Within HSE06-D3(BJ) on r2SCAN+rVV10 geometries, a bilayer of SnSSe (S-Sn-Se from the bottom) on ZrSe2 sliding from AbC AbC to AbC BcA stacking (sites lettered from the bottom, anions in capitals, strained to a common lattice) (remark: not checked against measurements) is found to have a change in the electrostatic potential discontinuity, top-side minus bottom-side vacuum of -19.0 mV and a switchable P_2D (half the absolute change in vertical dipole per area) of 0.084 pC/m.

Within BEEF-vdW on rescaled rev-vdW-DF2 geometries, outward diffusion of H at the Al-terminated NiAl(100) surface (the most weakly bound atom of an adsorbed layer of 10.6 H atoms/nm² (7 per cell), with the others left on the surface, from its most stable site 2.15 to 4.3 Å deep to that up to 2.15 Å deep) (remark: not checked against measurements) is found to have an overall energy barrier without zero-point correction of 0.49 eV.

Within r2SCAN+rVV10, a regular Hf-O bond near the interface of amorphous HfO2 on monolayer WS2 (2.2 Å into the amorphous HfO2 from interface 1, total charge 0, reaction: Hf-O + HF → Hf-F + H-O) (remark: one path at one site in one model; the start was held apart, and is no minimum; not checked against measurements) is found to have a reaction energy of -1.31 eV.

Within r2SCAN on HSE06 geometries, Rh on Zr's site in monoclinic ZrO2 (P21/c) (charge +2, spin 3/2, about C1 symmetry, nucleus: O with 4 Zr at 2.16 to 2.32 Å, 4.81 Å from the atom with the most spin) (remark: a lower, rearranged state exists) is found to have a ¹⁷O quadrupole coupling constant of -0.76 MHz and an integrated spin magnetization in the atom's Voronoi volume of 0.028 electrons.